According to GGA-PBEsol, substitutional Ga on the Co site (Ga_Co) (site 1 of 2) in Co3Se4O10Cl2 (C2/m, monoclinic) (1 of 6 replaced) has a total magnetization of the cell of 14 μB and a maximum local spin moment of 2.453 μB.
At the r²SCAN+rVV10 level, the (100) facet of ScFeC2 (P4/nmm, tetragonal) (9.9 Å slab) shows an electron work function of 3.67 eV.
At the PET-MAD-S 1.6 (machine-learned potential) level, the (100) facet of Pb4CdS3Se2 (I4mm, tetragonal) (4.2 Å slab) shows a surface energy σ of 0.21 J/m².
According to r²SCAN, Ba2Mg2Au2SiGe3 (C2, monoclinic) has an average distance from Si to its 5 nearest neighbors of 2.614 Å and an average distance from Ge to its 5 nearest neighbors of 2.713 Å.